First-principles data

One Kr atom in SiO₂ in non-crystalline form (at one cell's lowest site, centred 3.54 Å from the nearest atom of the undisturbed glass, closest contact Kr to O 3.55 Å, at rest) was studied in r²SCAN+rVV10 (remark: a learned potential made the glass), where its Kr Bader charge equals 0.01 e, its Δr_max of the host atoms equals 0.01 Å and its glass deformation energy E_def equals 0.00 eV. One Kr atom in methylated silica glass (SiCOH) with three Si atoms for every two methyl groups (simulation cell Si₂₇C₁₈O₄₅H₅₄) (at one cell's bottleneck, centred 1.93 Å from the nearest atom of the undisturbed glass, closest contact Kr to H 2.76 Å, at the transition state) was studied in r²SCAN+rVV10 (remark: the glass is a bond-switching model), where its Kr Bader charge equals 0.01 e, its Δr_max of the host atoms equals 0.93 Å and its glass deformation energy E_def equals 0.15 eV. One Kr atom in C₉₆H₅₄ model of a-C:H at 36 at% H (at one cell's lowest site, centred 2.65 Å from the nearest atom of the undisturbed glass, closest contact Kr to H 2.71 Å, at rest) was studied in r²SCAN+rVV10 (remark: the glass is a bond-switching model), where its Kr Bader charge equals 0.00 e, its Δr_max of the host atoms equals 0.06 Å and its glass deformation energy E_def equals 0.01 eV. Within r²SCAN+rVV10, one Kr atom in B/P co-doped amorphous silica (3 B and 2 P per 14 Si, Si₂₈B₆P₄O₇₅ supercell) (at one cell's lowest site, centred 2.98 Å from the nearest atom of the undisturbed glass, closest contact Kr to O 3.12 Å, at rest) (remark: the glass is a bond-switching model) is found to have a Kr Bader charge of 0.02 e, a Δr_max of the host atoms of 0.15 Å and a glass deformation energy E_def of 0.02 eV. One Kr atom in CH₂-bridged OSG (SiCOH) with CH₂ at 25% of the bridging sites (modeled as Si₃₂C₁₆O₄₈H₃₂) (at one cell's lowest site, centred 2.96 Å from the nearest atom of the undisturbed glass, closest contact Kr to H 3.00 Å, at rest) was studied in r²SCAN+rVV10 (remark: the glass is a bond-switching model), where its Kr Bader charge equals 0.00 e, its Δr_max of the host atoms equals 0.06 Å and its glass deformation energy E_def equals 0.00 eV. Within r²SCAN+rVV10, one Kr atom in amorphous SiO2 with one OH group to six Si (modelled as Si36O75H6) (at one cell's lowest site, centred 3.26 Å from the nearest atom of the undisturbed glass, closest contact Kr to O 3.29 Å, at rest) (remark: the glass is a bond-switching model) is found to have a Kr Bader charge of 0.01 e, a Δr_max of the host atoms of 0.04 Å and a glass deformation energy E_def of 0.00 eV. Within r²SCAN+rVV10, one Kr atom in a-SiC:H with 42 at.% H (modeled as Si₄₀C₄₄H₆₀) (at one cell's bottleneck, centred 1.01 Å from the nearest atom of the undisturbed glass, closest contact Kr to H 2.29 Å, at the transition state) (remark: the glass is a bond-switching model) is found to have a Kr Bader charge of 0.00 e, a Δr_max of the host atoms of 1.43 Å and a glass deformation energy E_def of 1.94 eV. One Kr atom in low-k organosilicate glass (SiCOH) with a 1:3 CH3:Si ratio (Si₃₀C₁₀O₅₅H₃₀ supercell) (at one cell's bottleneck, in a ring of 12 Si and 12 O atoms, centred 1.58 Å from the nearest atom of the undisturbed glass, closest contact Kr to H 2.65 Å, at the transition state) was studied in r²SCAN+rVV10 (remark: the glass is a bond-switching model), where its Kr Bader charge equals 0.01 e, its Δr_max of the host atoms equals 1.84 Å and its glass deformation energy E_def equals 0.61 eV.